DFT results

Formula; Symmetry; Theory; Result
BaY4Si5O17; P21/m; r2SCAN; "average Bader charge of Ba 1.67 e; average Bader charge of Y 2.31 e; average Bader charge of Si 3.32 e; average Bader charge of O -1.62 e"
Ca3BiP; Pnma; r²SCAN+rVV10; "bulk modulus divided by modulus of rigidity 1.84; P-wave velocity V_P 4.29 km s⁻¹; S-wave velocity V_S 2.41 km s⁻¹; v_m 2.68 km s⁻¹; Debye temperature θ_D 254 K; glass limit of κ_lat 0.51 W m-1 K-1"